MVS run on C16H4I4N4 (space group P-1) finished: hole mass (harmonic mean over directions) = 1.202 m_e